Computed values

formula, symmetry, theory, per-atom electron population of the occupied Tl(6s) states, DOS-weighted average of E − EF over occupied Tl 6s states [eV], per-atom electron population of the occupied Tl(6p) states, per-atom electron population of the occupied Th(6d) states, per-atom electron population of the occupied Th(5f) states, DOS-weighted average of E − EF over occupied Th 5f states [eV]
Tl3Th2PuTe6 (thallium thorium plutonium telluride), C2/m, r2SCAN+rVV10, 1.9, -6.16, 1.0, 2.6, 0.5, -2.54